r2SCAN ΔSCF on r2SCAN+rVV10 geometries predicts that a Cl atom (in Cl2OV; bonded to V; one of 2 alike) of the adsorbed product of the step Si-H* + VOCl3 → Si-VOCl2* + HCl on Si(100)-(2×1), with one H on each dimer atom (coverage 0.85 per nm²) (remark: not checked against measurements; the product may have lower forms) has a ΔBE_initial(Cl 2p3/2) vs. Cl bonded to V in VOCl₃(g) of -0.64 eV.
r2SCAN ΔSCF on r2SCAN+rVV10 geometries predicts that a Cl atom (in ClF; bonded to F, and to O of the surface) of reacted ClF3 (split into ClF (on O) and 2 × F (on Hf)) on HfO₂(001) (monoclinic, clean surface) (surface coverage 0.95 nm⁻²) (remark: not checked against measurements; the surface is metastable, as it has a lower form; other products may be lower) has a Cl 2p3/2 CLS in the initial-state approximation, relative to Cl bonded to 3 F in an isolated ClF₃ molecule of -0.99 eV.
r2SCAN ΔSCF on r2SCAN+rVV10 geometries gives a Cl atom (in Cl5W; bonded to W; Cl-W 2.37 Å) of reacted WCl6 (split into Cl5W (on Co and Si) and Cl (on Si)) on CoSi₂(111) (bare, Si-Co-Si termination) (surface coverage 0.91 nm⁻²) (remark: not checked against measurements; other products may be lower) a Cl 2p3/2 BE shift, initial-state part (adsorbate-free surface WF added, reference: Cl bonded to W in gas-phase WCl₆) of -1.20 eV.